First-principles data

Compound; System; Functional; Remark; Core-level Hf 4f7/2 binding-energy shift (relative to Hf bonded to 4 Cl in gaseous HfCl4) [eV]
hydroxylated (-111) face of monoclinic-phase HfO2 bearing 2.3 terminal and 2.3 bridging OH groups per square nanometer; "Hf atom (in Cl2Hf; bonded to 2 Cl, and to 2 O of the surface) of the adsorbed product of the step O-H* + O-HfCl3* → (O)2HfCl2* + HCl (earlier: HfCl4 binds at O-H and loses Cl as HCl), coverage 0.76 per nm²"; HSE06 ΔSCF on r2SCAN+rVV10 geometries; "not checked against measurements; the product may have lower forms; less sure for a transition metal in a compound"; -2.51